First-principles data

According to r2SCAN+rVV10, the added Ga atom (originally bonded to 6 F) carrying 1 HCOO (the surface has 1 F fewer) on GaF3(01-12) slab with one more GaF3 unit (periodic surface cell, 2.01 nm² in area) (remark: a state may be metastable) has a Bader charge of the Ga atom of 2.17 e, a total Bader charge of the ligands of -0.61 e, an outward displacement of the Ga atom of 0.37 Å, a length of the Ga atom's shortest bond to the surface of 1.87 Å and a number of the Ga atom's remaining bonds to the surface of 3.